## reaction (EtCp)* → cyclo[C(CHCH3)CHCHCHCH]* + H* on Si-terminated NiSi2(111)
harmonic transition-state theory on r2SCAN+rVV10//rev-vdW-DF2 results
remark: the same calculation in rev-vdW-DF2 missed its lab check on barriers
log10(k$_f$/s⁻¹) at 200 °C: 5.9
log10(k$_f$/s⁻¹) at 300 °C: 7.0
log10(k$_f$/s⁻¹) at 400 °C: 7.7
log10 k$_b$ (s⁻¹ per site, unit coverages) at 300 °C: 2.7

## wurtzite AlN, Si replacing N (Si$_{\mathrm{N}}$), charge +2, spin 3/2, about C3v symmetry, nucleus: Si with 4 Al at 2.39 to 2.42 Å, part of the defect and with the most spin
PBEsol on HSE06 geometries results
remark: the isotropic part lacks core polarization
Si-29 contact hyperfine constant: -59.1 MHz
anisotropic ²⁹Si hyperfine constant b (A∥ = a + 2b): 0.87 MHz

## Y-doped layered hexagonal Al$_{0.67}$Sc$_{0.33}$N (12.5% of cation sites, layers held flat), unstressed, disorder represented by a single Al$_{26}$Sc$_{16}$Y$_6$N$_{48}$ quasirandom cell
r2SCAN+rVV10 results
cell volume divided by the number of cation sites: 23.63 Å3
lattice constant ratio (c/a): 1.260

## wurtzite AlN with 4.17% B on the cation sublattice, (0001) film, ε$_{xx}$ = ε$_{yy}$ = -2%, single SQS cell (Al$_{46}$B$_2$N$_{48}$), lowest unconstrained switching pathway found, 48 f.u. switched
DFT-PBEsol results
remark: not checked against measurements
polarization switching barrier: 92.8 meV per formula unit

## zinc blende Ga$_{0.75}$Sc$_{0.25}$N doped with 25% Al on the cation sites, unstressed, disorder represented by a single Ga$_{24}$Sc$_{12}$Al$_{12}$N$_{48}$ quasirandom cell
DFT-r2SCAN results
unit-cell dimension a: 4.560 Å

## vapor-phase elimination of atomic Cl from RuCl3(OH) to give RuCl2(OH)
ωB97M-V//ωB97X-D3(BJ) results
remark: not checked against measurements; a ground state's spin is unsure
bond cleavage energy at 0 K: 2.48 eV

## butanal adsorbed on amorphous SiO2 with 4.1 OH per nm², coverage 0.69 per nm², intact
HSE06-D3//r2SCAN+rVV10 results
remark: the same calculation in r2SCAN+rVV10 missed its lab check; one small patch, and a learned potential made the glass; the surface is metastable, as it has a lower form; at best metastable, as a reacted form is lower in r2SCAN+rVV10
adsorption energy (negative if bound): -1.24 eV

## GaAs (F$\bar{4}$3m), ordered alloy formed by replacing 1 out of every 8 Ga atoms with Ge, neutral Ga$_7$GeAs$_8$ supercell, space group F$\bar{4}$3m, uniaxial tension along [111], all other stress components relaxed
DFT-r2SCAN results
lateral strain normal to both the tensile axis and [1$\bar{1}$0] at 1% elongation: -0.3 %
lateral strain normal to both the tensile axis and [1$\bar{1}$0] at 2.5% elongation: -0.6 %
lateral strain normal to both the tensile axis and [1$\bar{1}$0] at 5% elongation: -1.1 %
lateral strain normal to both the tensile axis and [1$\bar{1}$0] at 7.5% elongation: -1.5 %
lateral strain normal to both the tensile axis and [1$\bar{1}$0] at 10% elongation: -1.8 %
lateral strain normal to both the tensile axis and [1$\bar{1}$0] at 12.5% elongation: -2.0 %

## manganese–rubidium neutral-atom pair in isolation, lowest-energy state found, zero impact parameter, as a function of c.m. collision energy
scalar-relativistic MP2 results
remark: not checked against measurements; less sure, as one determinant describes the pair poorly
r$_{min}$ at 3 eV: 2.155 Å
r$_{min}$ at 10 eV: 1.616 Å

## the reaction Zn(C2H5)* + MoOF4* → Zn(C2H5)F* + MoOF3* on Mo(110)
harmonic transition-state theory on rev-vdW-DF2 results
remark: this method missed its lab check on barriers; only an estimate, as no saddle converged
log₁₀(k$_1$/s⁻¹), forward step, per site with θ = 1 for each adsorbed reactant, T = 200 °C: 2.9
log₁₀(k$_1$/s⁻¹), forward step, per site with θ = 1 for each adsorbed reactant, T = 300 °C: 4.7
log₁₀(k$_1$/s⁻¹), forward step, per site with θ = 1 for each adsorbed reactant, T = 400 °C: 6.0
log10 k$_b$ (s⁻¹ per site, unit coverages) at 300 °C: 3.6

## thermal ALD of RhAl on Al/Rh-terminated RhAl(110) from RhH(PF3)4, then Al(CH3CH(CH2)CH3)3, doses: 10 Pa for 2 s then 100 Pa for 10 s, with 5 s purges
a mean-field microkinetic model on r2SCAN+rVV10//rev-vdW-DF2 (worse than guessing on published processes) results
remark: this model missed its lab check; growth from the precursor alone may be false; saturation is unsure, as dense layers rebuild the surface; unlimited, CVD-like growth from an endless supply of gas, with solid C favoured; the co-reactant alone keeps depositing its own metal; not yet steady
net growth per cycle (GPC) of Al at 400 °C: 0.33 atoms/nm²
net growth per cycle (GPC) of Rh at 400 °C: 0.33 atoms/nm²

## clean TiN(100), reaction RuCp2 → C10H9Ru* + H* (by C-H scission, with the H going to the surface's N; RuCp2 = bis(cyclopentadienyl)ruthenium) at a full inhibitor layer of 3-hexyne (bound by hexyne → C6H9* + ½ H2; 2.8 per nm²), 1.78 nm² surface unit cell
rev-vdW-DF2//r2SCAN+rVV10 results
remark: not checked against measurements; a spectator ligand has slipped on or left its metal; an unconfirmed saddle
energy of the transition state with respect to the separated reactants: 2.78 eV
inhibitor-induced shift in transition-state energy (inhibited minus uninhibited surface, each at its best site): 2.36 eV

## gas-phase dissociation HfCpCl3⁻ → HfCl3 + Cp⁻
ωB97M-V//ωB97X-D3(BJ) results
remark: not checked against measurements
dissociation energy (T = 0 K): 3.48 eV

## slab model of the monoclinic Hf$_{0.5}$Zr$_{0.5}$O$_2$ (001) surface (P21/c, free-standing, 2 cation layers), Hf and Zr planes interleaved one by one, at the film's relaxed in-plane lattice constants, as-cut reference areas, both faces bare
r2SCAN+rVV10 results
remark: not checked against measurements; the film left that phase as it relaxed, and what it became depends on the search
average bond length d$_{avg}$ in cation layer 1 from the surface (mean of both sides of the slab): 2.049 Å

## Al at the coincidence interface of Rh(111) with β-Si3N4(0001), substituting for Rh 1.1 Å from the interface plane, one solute atom per 1.56 nm², matched at 25:3 surface cells, rotated by 30°, Si3N4 strained by 2% and 2%
DFT-r2SCAN results
remark: not checked against measurements; an idealized interface, with no sites tried inside the Si3N4
energy of the segregated solute minus that of the solute on a substitutional site in bulk Rh: -0.30 eV

## clean Si-Co-Si trilayer-terminated CoSi$_2$(111), surface Co atom (bonded to 7 Si, and to Cl of the adsorbate; 0.5 Å below the adsorbate-free surface's top heavy atom) beside reacted WCl5 (split into Cl2W (on Co and Si), 2 × Cl (on Si) and Cl (on Co and Si)), adsorbate coverage of 0.91 per nm²
RPBE ΔSCF on r2SCAN+rVV10 geometries results
remark: its lab check passed, but had no case like this; its calibration, in a metal, may not carry over; other products may be lower
Co 2p3/2 XPS peak position on a Fermi-referenced binding-energy scale calibrated with one measured line: 778.39 eV